First-principles data

| compound | symmetry | case | method | remark | result |
|---|---|---|---|---|---|
| monoclinic Mg2Pb3S5 | C2/m | Ga dopant on a Pb site (site 1 of 2), 1/12 substitution | TASK | - | calculated gap between filled and empty levels 0.000 eV |
| tetragonal AgCuGeHgTe4 | I-4 | neutral Ge on the Ag site, supercell size: 32 atoms | PBEsol+D3(BJ) | - | calculated gap between filled and empty levels 0.000 eV |
| monoclinic Ga5In2P3Sb4 | Cm | N dopant on a P site (next to 4 In), 1/9 substitution | HSE12s | - | calculated gap between filled and empty levels 0.000 eV |
| Sr6PdNi | P-31c | Li substituting for Pd, 1 in 4 | HISS | doubtful: the moment doesn't fit the electron count, so bands are partly filled on this k-mesh | calculated gap between filled and empty levels 0.000 eV; net spin moment of the cell 2.5 μB; largest spin moment on one atom 0.351 μB |
| hexagonal AsCuSr | P63/mmc | - | DFT-LDA | - | calculated gap between filled and empty levels 0.000 eV |
| monoclinic In2Na2S6Si | Cc | B dopant on a Si site, 1/4 substitution | DFT (PBEsol) | - | calculated gap between filled and empty levels 0.542 eV |
| monoclinic Al2CaMg2N4 | Cm | neutral missing Mg atom (3-fold site), supercell size: 27 atoms | DD-RSH-CAM | - | calculated gap between filled and empty levels 1.178 eV; net spin moment of the cell 2 μB; largest spin moment on one atom 0.615 μB |
| trigonal Bi2Ge2Te5 | - | neutral missing Te atom (next to 3 Ge), supercell size: 36 atoms | HISS+SOC | - | calculated gap between filled and empty levels 0.133 eV |